Computed values

Calculations on monoclinic Rb₂Tl₃InCl₆ in C2/m with r²SCAN+rVV10 yield a formation energy from the elements of -1.50 eV/atom.

Calculations on tetragonal YMg₄Rh₂ in P4₂/mnm with DFT (r2SCAN) yield a formation energy from the elements of -0.39 eV/atom.

With r²SCAN+rVV10, we obtain for triclinic C₁₈H₁₂O₁₄Yb₂ in P-1 a formation energy from the elements of -0.93 eV/atom.

Calculations on triclinic C₁₂H₂₁ClN₂O in P-1 with r²SCAN+rVV10 yield a formation energy from the elements of -0.23 eV/atom.

With DFT (r2SCAN), we obtain for orthorhombic Ti₃MoZn in Cmcm a formation energy from the elements of -0.14 eV/atom.

Calculations on monoclinic ScGa₂Br₅ in C2/c with r²SCAN+rVV10 yield a formation energy from the elements of -1.21 eV/atom.

Calculations on monoclinic CuZn₂Ta₂O₈ in C2/c with r²SCAN+U yield a formation energy from the elements of -2.36 eV/atom.

Calculations on Sc2Ni6C in Fm-3m with DFT (r2SCAN) yield a formation energy from the elements of -0.35 eV/atom.

Calculations on rhombohedral Cs₂RbMg₃H₉ in R-3m with DFT (r2SCAN) yield a formation energy from the elements of -0.33 eV/atom.

Calculations on orthorhombic RbLiNpS₃ in Cmcm with r²SCAN+rVV10 yield a formation energy from the elements of -1.75 eV/atom.

With DFT (r2SCAN), we obtain for Hf3Ru4Ga in Pmmm a formation energy from the elements of -0.76 eV/atom.

Calculations on orthorhombic Cd(SH)Cl in Pmn2₁ with DFT (r2SCAN) yield a formation energy from the elements of -0.80 eV/atom.

Calculations on Rh2GeP in Pmc21 with DFT (r2SCAN) yield a formation energy from the elements of -0.69 eV/atom.

With r²SCAN+rVV10, we obtain for rhombohedral K₄Pu₃SbS₈ in R-3m a formation energy from the elements of -1.69 eV/atom.

Calculations on MgPu2Br6 in C2/m with r²SCAN+rVV10 yield a formation energy from the elements of -1.74 eV/atom.

With DFT (r2SCAN), we obtain for triclinic Ag₂Au₅Zn₄ in P-1 a formation energy from the elements of -0.10 eV/atom.

With DFT (r2SCAN), we obtain for tetragonal Zr₃Ni₁₂Ga in P4/mmm a formation energy from the elements of -0.38 eV/atom.

With DFT (r2SCAN), we obtain for tetragonal LaPd₈Au₄ in I4/mmm a formation energy from the elements of -0.29 eV/atom.

Calculations on triclinic C₁₆H₁₀CdCl₂N₁₀S₂ in P-1 with r²SCAN+rVV10 yield a formation energy from the elements of 0.03 eV/atom.

With DFT (r2SCAN), we obtain for tetragonal ScPt₅Al in P4/mmm a formation energy from the elements of -0.95 eV/atom.

With r²SCAN+U+rVV10, we obtain for triclinic PbFeBrCl₄ in P-1 a formation energy from the elements of -1.06 eV/atom.

With r²SCAN+rVV10, we obtain for monoclinic Nb₂NiS₆ in C2/m a formation energy from the elements of -0.97 eV/atom.

With DFT (r2SCAN), we obtain for monoclinic Y₃Au₂Al₄ in C2/m a formation energy from the elements of -0.75 eV/atom.

Calculations on monoclinic NbVS₄ in Pm with r²SCAN+rVV10 yield a formation energy from the elements of -1.13 eV/atom.

With r²SCAN+U+rVV10, we obtain for Cs3AgMn2Cl9 in P-3m1 a formation energy from the elements of -1.77 eV/atom.

With DFT (r2SCAN), we obtain for orthorhombic LaAu₄Al in Cmmm a formation energy from the elements of -0.65 eV/atom.

Calculations on tetragonal Rh₂PtIn in I4/mmm with DFT (r2SCAN) yield a formation energy from the elements of -0.26 eV/atom.

With r²SCAN+U, we obtain for Rb2NpBr6 in P4/mnc a formation energy from the elements of -1.87 eV/atom.

With r²SCAN+rVV10, we obtain for C13H14CuN4O2S in P-1 a formation energy from the elements of -0.11 eV/atom.

Calculations on monoclinic Ni₃Se₄O₁₀Cl₂ in C2/m with r²SCAN+U yield a formation energy from the elements of -1.01 eV/atom.

Calculations on rhombohedral VZn₃Ga₃ in R-3m with DFT (r2SCAN) yield a formation energy from the elements of -0.13 eV/atom.

With DFT (r2SCAN), we obtain for trigonal Pt₃CuAu₂ in P-3m1 a formation energy from the elements of -0.05 eV/atom.